Al(N(CH₃)₂)2* + RuF₅* → Al(N(CH₃)₂)2F* + RuF₄* on the Al/Ru-terminated RuAl(110) surface by rev-vdW-DF2 (remark: a lower path, on which other bonds change too, may exist) -> stretched Ru-F bond length in the TS geometry (bond breaking) 2.01 angstrom, Al–F distance in the transition state, forming bond 2.98 angstrom, magnitude of the imaginary vibrational wavenumber at the saddle point, slab kept rigid 121 1/cm, net atomic Bader charges summed over the adsorbate in the transition state -2.16 e, ΔZPE‡ (forward) 0.08 eV